First-principles data

FeYBa$_2$O$_5$ in P2$_1$/c by r2SCAN+U => bulk modulus divided by modulus of rigidity 1.90, speed of longitudinal sound waves 4.93 km s⁻¹, v$_t$ 2.74 km s⁻¹, mean acoustic wave velocity 3.05 km s⁻¹, characteristic Debye temperature Θ 355 K, minimum lattice thermal conductivity κ$_{min}$ 0.89 W/m-K
WCaF$_5$ in C2/c by r2SCAN+U => bulk modulus divided by modulus of rigidity 3.19, speed of longitudinal sound waves 4.61 km s⁻¹, v$_t$ 2.17 km s⁻¹, mean acoustic wave velocity 2.44 km s⁻¹, characteristic Debye temperature Θ 288 K, minimum lattice thermal conductivity κ$_{min}$ 0.78 W/m-K
Ga$_5$W$_2$ in P4/mbm by DFT-r2SCAN (remark: metallic, and in good metals electrons carry most of the heat) => bulk modulus divided by modulus of rigidity 2.08, speed of longitudinal sound waves 4.91 km s⁻¹, v$_t$ 2.66 km s⁻¹, mean acoustic wave velocity 2.97 km s⁻¹, characteristic Debye temperature Θ 351 K, minimum lattice thermal conductivity κ$_{min}$ 0.90 W/m-K
TaTi$_3$Sc$_2$N$_6$ in C2/m by DFT-r2SCAN (remark: metallic, and in good metals electrons carry most of the heat) => bulk modulus divided by modulus of rigidity 1.43, speed of longitudinal sound waves 8.86 km s⁻¹, v$_t$ 5.33 km s⁻¹, mean acoustic wave velocity 5.89 km s⁻¹, characteristic Debye temperature Θ 810 K, minimum lattice thermal conductivity κ$_{min}$ 2.3 W/m-K
MnCrTi in Imma by DFT-r2SCAN (remark: metallic, and in good metals electrons carry most of the heat) => bulk modulus divided by modulus of rigidity 1.76, speed of longitudinal sound waves 6.20 km s⁻¹, v$_t$ 3.52 km s⁻¹, mean acoustic wave velocity 3.92 km s⁻¹, characteristic Debye temperature Θ 492 K, minimum lattice thermal conductivity κ$_{min}$ 1.3 W/m-K
Sc2FeGe2 in C2/m by DFT-r2SCAN (remark: metallic, and in good metals electrons carry most of the heat) => bulk modulus divided by modulus of rigidity 1.58, speed of longitudinal sound waves 5.84 km s⁻¹, v$_t$ 3.43 km s⁻¹, mean acoustic wave velocity 3.80 km s⁻¹, characteristic Debye temperature Θ 436 K, minimum lattice thermal conductivity κ$_{min}$ 1.0 W/m-K
Ag5AuF2 in I4/mmm by DFT-r2SCAN (remark: metallic, and in good metals electrons carry most of the heat) => bulk modulus divided by modulus of rigidity 9.19, speed of longitudinal sound waves 3.44 km s⁻¹, v$_t$ 1.06 km s⁻¹, mean acoustic wave velocity 1.21 km s⁻¹, characteristic Debye temperature Θ 145 K, minimum lattice thermal conductivity κ$_{min}$ 0.50 W/m-K
Be2Br3Cl in Cm by r2SCAN+rVV10 => bulk modulus divided by modulus of rigidity 1.65, speed of longitudinal sound waves 2.60 km s⁻¹, v$_t$ 1.51 km s⁻¹, mean acoustic wave velocity 1.67 km s⁻¹, characteristic Debye temperature Θ 170 K, minimum lattice thermal conductivity κ$_{min}$ 0.36 W/m-K
Mn$_4$Ta$_3$Ti in P4/mmm by DFT-r2SCAN (remark: metallic, and in good metals electrons carry most of the heat) => bulk modulus divided by modulus of rigidity 2.27, speed of longitudinal sound waves 5.44 km s⁻¹, v$_t$ 2.87 km s⁻¹, mean acoustic wave velocity 3.21 km s⁻¹, characteristic Debye temperature Θ 397 K, minimum lattice thermal conductivity κ$_{min}$ 1.1 W/m-K
AgRh$_4$La$_2$Sb$_3$ in P-4m2 by DFT-r2SCAN (remark: metallic, and in good metals electrons carry most of the heat) => bulk modulus divided by modulus of rigidity 3.79, speed of longitudinal sound waves 4.31 km s⁻¹, v$_t$ 1.91 km s⁻¹, mean acoustic wave velocity 2.15 km s⁻¹, characteristic Debye temperature Θ 231 K, minimum lattice thermal conductivity κ$_{min}$ 0.59 W/m-K
Sn$_2$Ag$_6$Ca in P4/mmm by DFT-r2SCAN (remark: metallic, and in good metals electrons carry most of the heat) => bulk modulus divided by modulus of rigidity 4.33, speed of longitudinal sound waves 3.39 km s⁻¹, v$_t$ 1.43 km s⁻¹, mean acoustic wave velocity 1.61 km s⁻¹, characteristic Debye temperature Θ 173 K, minimum lattice thermal conductivity κ$_{min}$ 0.45 W/m-K
SrSc$_2$Se$_4$O$_{12}$ in P-1 by DFT-r2SCAN => bulk modulus divided by modulus of rigidity 2.04, speed of longitudinal sound waves 4.40 km s⁻¹, v$_t$ 2.39 km s⁻¹, mean acoustic wave velocity 2.67 km s⁻¹, characteristic Debye temperature Θ 321 K, minimum lattice thermal conductivity κ$_{min}$ 0.83 W/m-K
Ru$_5$Sc$_4$Y in P4/mmm by DFT-r2SCAN (remark: metallic, and in good metals electrons carry most of the heat) => bulk modulus divided by modulus of rigidity 2.66, speed of longitudinal sound waves 5.33 km s⁻¹, v$_t$ 2.66 km s⁻¹, mean acoustic wave velocity 2.99 km s⁻¹, characteristic Debye temperature Θ 347 K, minimum lattice thermal conductivity κ$_{min}$ 0.90 W/m-K
ZnPrCsTe$_3$ in Cmcm by r2SCAN+rVV10 => bulk modulus divided by modulus of rigidity 1.77, speed of longitudinal sound waves 2.62 km s⁻¹, v$_t$ 1.49 km s⁻¹, mean acoustic wave velocity 1.66 km s⁻¹, characteristic Debye temperature Θ 147 K, minimum lattice thermal conductivity κ$_{min}$ 0.28 W/m-K
FeAuO3 in C2/m by r2SCAN+U => bulk modulus divided by modulus of rigidity 3.69, speed of longitudinal sound waves 4.69 km s⁻¹, v$_t$ 2.09 km s⁻¹, mean acoustic wave velocity 2.36 km s⁻¹, characteristic Debye temperature Θ 303 K, minimum lattice thermal conductivity κ$_{min}$ 0.92 W/m-K
DyLiP$_4$O$_{12}$ in C2/c by DFT-r2SCAN => bulk modulus divided by modulus of rigidity 1.59, speed of longitudinal sound waves 5.56 km s⁻¹, v$_t$ 3.25 km s⁻¹, mean acoustic wave velocity 3.61 km s⁻¹, characteristic Debye temperature Θ 466 K, minimum lattice thermal conductivity κ$_{min}$ 1.3 W/m-K
Bi3Sb in R3m by r2SCAN+rVV10 (remark: metallic, and in good metals electrons carry most of the heat) => bulk modulus divided by modulus of rigidity 1.92, speed of longitudinal sound waves 2.59 km s⁻¹, v$_t$ 1.44 km s⁻¹, mean acoustic wave velocity 1.60 km s⁻¹, characteristic Debye temperature Θ 147 K, minimum lattice thermal conductivity κ$_{min}$ 0.29 W/m-K
Ga$_2$Fe$_2$V$_3$ in R-3m by DFT-r2SCAN (remark: metallic, and in good metals electrons carry most of the heat) => bulk modulus divided by modulus of rigidity 1.79, speed of longitudinal sound waves 5.47 km s⁻¹, v$_t$ 3.09 km s⁻¹, mean acoustic wave velocity 3.44 km s⁻¹, characteristic Debye temperature Θ 437 K, minimum lattice thermal conductivity κ$_{min}$ 1.2 W/m-K
Zn$_9$Cu$_3$Ti in C2/m by DFT-r2SCAN (remark: metallic, and in good metals electrons carry most of the heat) => bulk modulus divided by modulus of rigidity 2.00, speed of longitudinal sound waves 4.89 km s⁻¹, v$_t$ 2.68 km s⁻¹, mean acoustic wave velocity 2.99 km s⁻¹, characteristic Debye temperature Θ 372 K, minimum lattice thermal conductivity κ$_{min}$ 1.0 W/m-K
BiLuO$_4$ in P2/c by DFT-r2SCAN => bulk modulus divided by modulus of rigidity 4.61, speed of longitudinal sound waves 4.41 km s⁻¹, v$_t$ 1.81 km s⁻¹, mean acoustic wave velocity 2.05 km s⁻¹, characteristic Debye temperature Θ 262 K, minimum lattice thermal conductivity κ$_{min}$ 0.82 W/m-K
BiInPd$_2$Ti$_2$ in I-42d by DFT-r2SCAN => bulk modulus divided by modulus of rigidity 2.76, speed of longitudinal sound waves 4.51 km s⁻¹, v$_t$ 2.23 km s⁻¹, mean acoustic wave velocity 2.50 km s⁻¹, characteristic Debye temperature Θ 273 K, minimum lattice thermal conductivity κ$_{min}$ 0.67 W/m-K
MoFeNi6 in P4/mmm by DFT-r2SCAN (remark: metallic, and in good metals electrons carry most of the heat) => bulk modulus divided by modulus of rigidity 2.37, speed of longitudinal sound waves 6.19 km s⁻¹, v$_t$ 3.22 km s⁻¹, mean acoustic wave velocity 3.60 km s⁻¹, characteristic Debye temperature Θ 478 K, minimum lattice thermal conductivity κ$_{min}$ 1.4 W/m-K
InSe in Pmmn by r2SCAN+rVV10 (remark: metallic, and in good metals electrons carry most of the heat) => bulk modulus divided by modulus of rigidity 2.23, speed of longitudinal sound waves 3.40 km s⁻¹, v$_t$ 1.80 km s⁻¹, mean acoustic wave velocity 2.01 km s⁻¹, characteristic Debye temperature Θ 199 K, minimum lattice thermal conductivity κ$_{min}$ 0.43 W/m-K [experiment: InSe (hexagonal): Debye temperature 190 K]
Cr$_2$Sr$_2$O$_7$ in C2/m by r2SCAN+U => bulk modulus divided by modulus of rigidity 3.28, speed of longitudinal sound waves 5.06 km s⁻¹, v$_t$ 2.36 km s⁻¹, mean acoustic wave velocity 2.65 km s⁻¹, characteristic Debye temperature Θ 312 K, minimum lattice thermal conductivity κ$_{min}$ 0.85 W/m-K